Ta3Ru8Al3Sn2 (R-3m), (11-20) surface plane / r2SCAN+rVV10 / work function φ: 4.68 eV
Nb4BS4 (I4/mcm), (310) surface plane / r2SCAN / work function φ: 5.66 eV
Zr2Ag2Al (P4/mbm), (310) surface plane / r2SCAN / work function φ: 4.13 eV
AgHfTi2S6 (P-31m), (2-1-11) surface plane / r2SCAN / work function φ: 5.01 eV
La4Pt9Ga24 (C2/m), (112) surface plane / r2SCAN / work function φ: 3.80 eV
BaBeSi (P63/mmc), (11-24) surface plane / r2SCAN+rVV10 / work function φ: 2.87 eV
CuNi2S4 (Fd-3m), (310) surface / r2SCAN / work function φ: 5.54 eV
YZr2 (P6/mmm), (11-20) surface / r2SCAN / work function φ: 3.81 eV